Calculated properties

Compound	Case	Theory	Remark	Mean jump distance along the easiest infinite diffusion path [Å]
one carbon atom introduced into the amorphous Ru72B28 structure	average over simulation cells	r²SCAN on a learned potential's geometries	a learned potential made the glass	1.4